{"formula": "gas-phase dissociative ionization e⁻ + InMe2(tBu) → InMe2⁺ + tBu + 2 e⁻", "xc": "r²SCAN-D4//ωB97X-D3(BJ)", "remark": "not checked against measurements", "thermochemical threshold at 0 K [eV]": 7.75}
{"formula": "an isolated pair of neutral He and Ba atoms", "case": "lowest electronic state found, head-on collision, by centre-of-mass energy", "xc": "scalar-relativistic ωB97M-V", "remark": "not checked against measurements", "distance of closest approach r0 at E = 1000 eV [angstrom]": 0.2951, "distance of closest approach r0 at E = 3000 eV [angstrom]": 0.1714}
{"formula": "silicon-doped tetragonal-phase HfO2 (P42/nmc), doping level 6.25% of cation sites", "case": "lattice-matched to the polar phase's (001) plane under -3% biaxial strain, own minimum-energy orientation, cation disorder from a single Hf30Si2O64 SQS", "xc": "r²SCAN+rVV10", "remark": "this method missed its lab check; the tetragonal cell is distorted, and is tetragonal only on average", "direction-averaged clamped-strain static permittivity": 27.3, "static εr normal to the film (constant strain, C4 axis along the film normal)": 21.6, "smallest principal component of the clamped static dielectric tensor": 18.8, "intermediate principal value of the clamped static dielectric tensor": 25.7, "maximum principal value of the clamped static dielectric tensor (constant strain)": 37.4}
{"formula": "bare W(110) surface", "case": "reaction [C2H3O2]* + Mo(NtBu)2(NMe2)2 → NMe2* + [C2H3O2]Mo(NtBu)2(NMe2)* (Mo(NtBu)2(NMe2)2 = bis(tert-butylimido)bis(dimethylamido)molybdenum) at a full inhibitor layer of acetic acid (bound by AcOH → C2H3O2* + ½ H2; 7.4 per nm²), 1.48 nm² surface unit cell", "xc": "rev-vdW-DF2//r²SCAN+rVV10", "remark": "not checked against measurements; from a constrained structure, not a true saddle", "transition-state energy relative to the separated reactants [eV]": 6.84, "Ea from the adsorbed state [eV]": 7.41}
{"formula": "AlN", "sg": "P63mc", "case": "ordered alloy with B substituting for 1 of 8 Al atoms, wurtzite, charge-neutral Al7BN8 supercell, space group P3m1, uniaxial tension along [0001], other stress components relaxed", "xc": "RPBE", "true stress at 8.8% elongation [GPa]": 24.6}
{"formula": "amorphous InGaZnO4 with a low mass density of 5.53 g cm⁻³", "case": "O atom (bonded to 3 In and 1 Zn; 3.78 Å from the defect) at an O vacancy (charge +2; the missing O was bonded to 3 In and 1 Zn; nearest metals In at 2.2 Å, In at 2.4 Å, In at 2.8 Å, In at 3.3 Å and Zn at 3.5 Å)", "xc": "LAK on r²SCAN geometries", "remark": "such values missed their lab check; a learned potential made the glass; includes a lasting rearrangement of the glass", "C_Q (e²qQ/h) of ¹⁷O [MHz]": 2.43}
{"formula": "a free-standing (011) film of 8 cation layers cut from polar orthorhombic (Pca21) ZrO2", "case": "polar axis c, at +1.5% biaxial strain, bare, faces named by its polarization as cut", "xc": "LDA on r²SCAN+rVV10 geometries", "remark": "not checked against measurements", "energy of the equally strained parent crystal relative to the unstrained bulk monoclinic (P21/c) phase [meV per cation]": 78.7}
{"formula": "3-atom Rh nucleus on H-terminated Si(110) (1 H per top Si)", "case": "lowest-energy structure found, surface reactions included", "xc": "r²SCAN+rVV10", "remark": "it reacts with the surface, and a lower structure may well be missing", "minimum Rh–Rh distance within the cluster [angstrom]": 2.75, "shortest adsorbate–H(surface) distance [angstrom]": 1.64, "sum of the Bader charges of the cluster atoms [e]": -2.86, "total Hirshfeld spin moment of the cluster [μ_B]": 0.4, "E_adh (vs. isolated cluster at its as-adsorbed geometry, positive if bound) [eV]": 11.34}
{"formula": "hydroxylated alpha-Al2O3 (0001) surface with 15.3 bridging OH groups per square nanometre", "case": "reaction O-H* + (O)2AlCl* → (O)3Al* + HCl (later ligand exchange; following O-H* + AlCl3 → O-AlCl2* + HCl and then O-H* + O-AlCl2* → (O)2AlCl* + HCl; the grafted Al is bonded to two O and one OH of the surface), surface cell area 1.37 nm²", "xc": "r²SCAN+rVV10", "remark": "the saddle covers only part of the step", "Bader net atomic charge on the reacting O atom, transition state [e]": -1.60, "Bader net atomic charge on the reacting H atom, transition state [e]": 0.60, "Bader net atomic charge on the reacting Al atom, transition state [e]": 2.56, "Bader net atomic charge on the reacting Cl atom, transition state [e]": -0.76}
{"formula": "zinc-blende GeSi", "sg": "F-43m", "case": "Nb on Si's site", "xc": "r2SCAN", "QTAIM charge of the Nb atom with the defect in the +1 charge state [e]": 1.06, "QTAIM charge of the Nb atom with the defect in the 0 charge state [e]": 0.98, "QTAIM charge of the Nb atom with the defect in the -1 charge state [e]": 0.92}
{"formula": "decomposition of SiH2Cl2* into SiH2Cl* and Cl* over Si-terminated C54 TiSi2(111) with N(CH3)2 preadsorbed at 3.7 × 10¹⁴ cm⁻²", "case": "1.36 nm² surface supercell", "xc": "rev-vdW-DF2", "remark": "not checked against measurements; an adsorbed state may be short-lived; it may split as it lands; the layer rearranges into a higher form than its reference, and a lower one may exist", "ΔE_rxn (species adsorbed separately) [eV]": 0.02}
{"formula": "ordered Hf0.5Zr0.5O2", "sg": "Pc", "case": "vacancy–C defect pair (V_O–C_O), polar orthorhombic phase, Hf and Zr in alternate (001) planes, charge +3, spin 1/2, on the O site with 1 Hf and 2 Zr at a mean 2.11 Å and the O site with 2 Hf and 1 Zr at a mean 2.11 Å, about C1 symmetry, nucleus: Hf with 5 O at 2.05 to 2.11 Å and 1 C at 2.19 Å, 2.19 Å from the atom with the most spin", "xc": "DD-PBE0 on HSE06 geometries", "spin density integrated over the atom's Voronoi cell [electrons]": 0.044}
{"formula": "3C-SiC", "case": "interstitial Mn atom", "xc": "r²SCAN with HSE06 band edges + a hydrogenic model with r²SCAN's band mass", "remark": "a lower state may be missing; less sure for a partly filled d or f shell", "donor level (0/+) above Ev [eV]": 2.19, "donor ionization energy (0/+) [eV]": 0.04}
{"formula": "the aqueous cleavage of the Si-O bond of Si(OH)3-OAl(OH)3⁻ (a cluster model of a silicate of Al) by F⁻", "case": "3 further explicit waters, etchant at 1 mol/L, associative path", "xc": "ωB97M-V/C-PCM//B3LYP-D4", "remark": "this method missed its lab check; the change with temperature is unreliable; continuum solvation is poor at so high a charge; the metal has fewer neighbors than in many solids, so may react far more easily than its film; the metal may hold too few waters; forms with a further bridge, which can be much lower, were left out", "log10(k_Eyring/s⁻¹) per bond at 80 °C with 1 mol/L etchant": -2.5}
{"formula": "Al/Ta-substituted CaTiO3 in the perovskite structure (1 Ti-site Al and 1 Ti-site Ta per 8 f.u.)", "case": "lowest arrangement found, stress-free, space group P-1, pseudocubic axes a ≤ b ≤ c, single domain at 0 K and fixed strain", "xc": "LDA", "remark": "the same calculation in r2SCAN+rVV10 missed its lab check; functionals disagree over twofold along one direction; r2SCAN+rVV10 overestimates undoped CaTiO3's permittivity", "smallest principal component of the static permittivity tensor": 89.2, "median eigenvalue of the static permittivity tensor εs": 114, "static relative permittivity εr (maximum principal value)": 127}
{"formula": "α-cristobalite SiO2(101) with 4.9 Q3 silanols (single Si-OH) per nm²", "case": "reaction O-Hf(NEtMe)2(OH)* + H2O → O-Hf(NEtMe)(OH)2* + HNEtMe (co-reactant's ligand exchange; following O-H* + Hf(NEtMe)4 → O-Hf(NEtMe)3* + HNEtMe and then O-Hf(NEtMe)3* + H2O → O-Hf(NEtMe)2(OH)* + HNEtMe; the grafted Hf is bonded to one O and one OH of the surface), surface cell area 1.63 nm²", "xc": "transition-state theory on HSE06-D3(BJ)//r²SCAN+rVV10", "remark": "r2SCAN+rVV10 missed its lab check on barriers; a lower path may exist", "log10(rate/s⁻¹) per free site from the gas at 1 Torr, 100 °C": 4.2, "log10(rate/s⁻¹) per free site from the gas at 1 Torr, 200 °C": 3.6, "log10(rate/s⁻¹) per free site from the gas at 1 Torr, 300 °C": 3.2, "log10(rate/s⁻¹) per free site from the gas at 1 Torr, 400 °C": 2.9, "log10[k(100 °C)/s⁻¹], starting from the adsorbed state": 4.9, "log10[k(200 °C)/s⁻¹], starting from the adsorbed state": 6.4}
{"formula": "hydroxylated monoclinic HfO2(001) with 7.6×10¹⁴ cm⁻² bridging OH groups", "case": "reaction O-H* + Hf(NMe2)4 → O-Hf(NMe2)3* + HNMe2 (first ligand exchange), surface cell area 1.06 nm²", "xc": "HSE06-D3(BJ)//r²SCAN+rVV10", "remark": "r2SCAN+rVV10 missed its lab check on barriers; a barrierless path may exist; a lower path may exist", "overall activation energy, largest rise from any state to a later one, with desorption included [eV]": 0.17}
{"formula": "F-terminated bixbyite In2O3(111) (fluorinated, 3.4 bridging F nm⁻²) with an additional 4.5 HF nm⁻² adsorbed", "case": "surface unit cell of 1.78 nm²", "xc": "r²SCAN+rVV10", "remark": "a rebuilt layer, which a real surface needn't reach", "number of severed backbonds in the slab cell": 10}
{"formula": "bare (110) face of NiAl", "case": "F atom (in C4F4; bonded to C; F-C 1.31 Å; one of 2 alike) of reacted hexafluorobutadiene (split into 2 × F (on Al) and C4F4 (on Al and Ni)), coverage 1.08 × 10¹⁴ cm⁻²", "xc": "r²SCAN ΔSCF on r²SCAN+rVV10 geometries", "remark": "its lab check passed, but had no case like this; other products may be lower", "F 1s XPS peak position on a Fermi-referenced binding-energy scale calibrated with one measured line [eV]": 687.43}
{"formula": "an O vacancy near the interface of amorphous Al2O3 on amorphous InGaZn4O7", "case": "5.0 Å into the amorphous InGaZn4O7 from interface 2, at a site bonded to 1 Ga + 3 In + 1 Zn", "xc": "HSE06", "remark": "one site in one model; shallow levels aren't counted; a lower structure may be missing", "stable charge state at the VBM of amorphous InGaZn4O7 [e]": 2, "stable defect charge for the Fermi level at the bottom of the conduction band of amorphous InGaZn4O7 [e]": 0.00}
{"formula": "RuCp2 adsorbed on Ru(0001), with a quarter layer of O in hcp hollows (2×2)", "case": "coverage 0.99 per nm², intact", "xc": "r²SCAN+rVV10", "total Bader charge summed over the adsorbate atoms, net of nuclear charge [e]": 0.11, "ΔΦ_ads [eV]": -1.18}
{"formula": "β-Si3N4(0001) with 6.0 NH2 and 6.0 NH per nm²", "case": "reaction N-SiH2(NEt2)* + NH3 → N-SiH2(NH2)* + HNEt2 (co-reactant's ligand exchange; following N-H* + SiH2(NEt2)2 → N-SiH2(NEt2)* + HNEt2; the grafted Si is bonded to one NH of the surface), 1.50 nm² cell", "xc": "ωB97M-V//r²SCAN+rVV10 with a CCSD(T) cluster correction", "remark": "not checked against measurements", "adsorption energy before reaction, E(adsorbed) − E(separated) [eV]": -0.29, "overall reaction energy, from separated reactants to separated products [eV]": 0.21, "energy of the adsorbed products relative to the separated reactants, before desorption [eV]": -0.16, "energy of desorption of the gaseous product [eV]": 0.37}
{"formula": "the reaction SiBr2Cl2* → SiBrCl2* + Br* on Si-terminated TiSi(210) (axes b < c < a)", "xc": "harmonic transition-state theory on r²SCAN+rVV10//rev-vdW-DF2", "remark": "the same calculation in rev-vdW-DF2 missed its lab check on barriers; the saddle is mainly another motion than the bond's breaking", "log10(k1/s⁻¹), forward step, T = 200 °C": 10.2, "log10(k1/s⁻¹), forward step, T = 300 °C": 10.6, "log10(k1/s⁻¹), forward step, T = 400 °C": 10.8, "log10 of the site-normalized backward rate constant in s⁻¹ at unit coverages, 300 °C": -5.1, "log₁₀ of the surface reaction probability per collision from the gas phase at 300 °C": -0.6}
{"formula": "bare Mo(110) surface", "case": "reaction MoCp2H2 → C10H11Mo* + H* (by C-H scission; MoCp2H2 = bis(cyclopentadienyl)dihydridomolybdenum) at a full inhibitor layer of butanethiol (bound by BuSH → C4H9S* + ½ H2; 5.9 per nm²), less one molecule per cell,, 10 Pa gas pressure, 1.54 nm² cell", "xc": "transition-state theory on r²SCAN+rVV10", "remark": "not checked against measurements; assumes that the H is carried off; from a constrained structure, not a true saddle; the inhibitors move aside, over an unknown barrier; the top may be a constrained point on the way into the layer; with estimated vibrations", "log₁₀ of the net reaction rate per surface site (s⁻¹) at 150 °C, side reactions ignored": -9.8, "log₁₀ of the net reaction rate per surface site (s⁻¹) at 250 °C, side reactions ignored": -8.1, "log₁₀ of the net reaction rate per surface site (s⁻¹) at 350 °C, side reactions ignored": -7.0}
{"formula": "bare W(110) versus amorphous Si3N4 with 4.3 NH2 and 4.3 NH per nm²", "case": "initial uptake of HfCl4 after the inhibitor dichlorodimethylsilane (100 Pa; a full layer wherever it stays), precursor gas at 10 Pa", "xc": "transition-state theory on optB88-vdW//r²SCAN+rVV10 (no better than guessing on published processes)", "remark": "r2SCAN+rVV10 missed its lab check on sticking probabilities; first steps on ideal surfaces, not a film's selectivity; one patch of a glass that a learned potential made; the limits are for a further step that takes 1 s or no time; the slab has a lower form; this approach missed its lab check on selectivity; uptake on W(110) is rough", "lower limit of log10 r_uptake(W(110)) − log10 r_uptake(Si3N4) at 150 °C": 6.3, "lower limit of log10 r_uptake(W(110)) − log10 r_uptake(Si3N4) at 250 °C": 2.9, "lower limit of log10 r_uptake(W(110)) − log10 r_uptake(Si3N4) at 350 °C": 0.6, "upper limit of log10(R_W(110)/R_Si3N4) for uptake at 150 °C": 15.2, "upper limit of log10(R_W(110)/R_Si3N4) for uptake at 250 °C": 13.6, "upper limit of log10(R_W(110)/R_Si3N4) for uptake at 350 °C": 12.3}
{"formula": "Si-doped In2O3 (Ia-3, 6.25% of In sites substituted, 1.9×10²¹ cm⁻³)", "case": "periodically repeated neutral dopants, site with 6 O neighbors and point symmetry -3, r2SCAN lattice constants of the pristine host, no SOC", "xc": "r2SCAN", "remark": "not checked against measurements; another form is close in energy, and other methods may prefer it", "calculated in-gap impurity band centroid above the valence band edge [eV]": 0.07, "calculated lowest energy of the dopant-induced band in the gap, referenced to the top of the valence band [eV]": 0.00, "calculated maximum energy of the in-gap impurity band (IB), referenced to Ev [eV]": 0.14, "occupancy of the in-gap impurity band [%]": 100, "Si-projected weight of the in-gap impurity band [%]": 0.0, "contribution from the neighbours of Si to the impurity band in the band gap [%]": 60}
{"formula": "the gas-phase reaction WO(NH2)4 → WO(NH2)3 + NH2", "xc": "r²SCAN-D4//PBE0-D3(BJ)", "remark": "not checked against measurements", "reaction enthalpy for bond cleavage at 298 K [kJ/mol]": 288.5}
{"formula": "bare (100) face of TiN", "case": "reaction [CH3O]* + Ru(tmm)(CO)3 → [CH3O]Ru(tmm)(CO)2* + CO (Ru(tmm)(CO)3 = tricarbonyl(trimethylenemethane)ruthenium) at a full inhibitor layer of trimethoxy(propyl)silane (bound by Si(nPr)(OMe)3 → SiC5H13O2* + CH3O*; 1.7 per nm²), less one molecule per cell,, 1.78 nm² surface unit cell", "xc": "optB88-vdW//r²SCAN+rVV10", "remark": "not checked against measurements", "adsorbed-product state energy with respect to the isolated reactants [eV]": 0.01, "energy of the separated products relative to the separated reactants [eV]": 0.33}
{"formula": "gas-phase reaction SnF3Cl → SnF3 + Cl", "xc": "ωB97M(2)//PBE0-D3(BJ)", "reaction enthalpy for bond cleavage at 298 K [kJ/mol]": 350.7}
{"formula": "H-covered Si(001)-2×1", "case": "neutral Pb atom on Si's site, 2.36 nm² cell", "xc": "HSE06-D3(BJ)//r²SCAN+rVV10", "remark": "r2SCAN+rVV10 missed its lab check", "segregation energy from the ninth atomic layer to the top atomic layer (negative if favourable) [eV]": -0.03, "segregation energy from the ninth atomic layer to the second atomic layer (negative if favourable) [eV]": -0.19, "segregation energy from the ninth atomic layer to the third atomic layer (between the dimer rows) (negative if favourable) [eV]": -0.30, "segregation energy from the ninth atomic layer to the third atomic layer (under a dimer row) (negative if favourable) [eV]": 0.14, "segregation energy from the ninth atomic layer to the fourth atomic layer (between the dimer rows) (negative if favourable) [eV]": -0.23, "segregation energy from the ninth atomic layer to the fourth atomic layer (under a dimer row) (negative if favourable) [eV]": 0.21}
{"formula": "vanadium on Hf's site in free-standing monolayer 1T-HfSe2", "xc": "r²SCAN+rVV10+SOC", "remark": "such values missed their lab check", "double acceptor level (2−/−) above Ev [eV]": 0.86, "double acceptor level (2−/−) below Ec [eV]": -0.08, "ε(-1/-2) − E_vac [eV]": -4.85}
{"formula": "one Mn adatom on Stone-Wales-defective free-standing graphene", "xc": "rev-vdW-DF2 on r²SCAN+rVV10 geometries", "remark": "the same calculation in r2SCAN+rVV10 missed its lab check", "adsorption energy at the most stable site, relative to the isolated atom (positive = bound) [eV]": 0.89, "penetration transition-state energy vs. free atom [eV]": 1.98, "energy of the lowest-energy site referenced to the adatom on the pristine sheet [eV]": -0.69, "ΔETS for passing through the sheet (ref. adatom on pristine sheet) [eV]": 2.17}